| Formula | Functional | Remark | Result |
|---|---|---|---|
| δ-Ni2Si(100)/scheelite-type SrZnF4(112) junction | r2SCAN+rVV10 | this method failed a lab check: work of separation | work of separation W_sep 1.10 J m⁻² |
| Ag(111) on Mo2B(101) (CuAl2 structure) | r2SCAN+rVV10 | - | work of separation W_sep 2.76 J m⁻²; effective work of adhesion min(W_sep, 2γ_metal) 2.48 J m⁻²; Young's contact angle 0 degrees; interfacial distance 2.21 angstrom |
| film of δ-NbN(100) on cubic NaF(100) | r2SCAN+rVV10 with HSE06 band edges | this method failed a lab check: a barrier's change between two metals on one substrate | n-type SBH 1.04 eV; p-type SBH 7.79 eV |
| η′-Cu6Sn5(001)/cubic CdTe(110) junction | r2SCAN+rVV10 | this method failed a lab check: work of separation | work of separation W_sep 0.73 J m⁻² |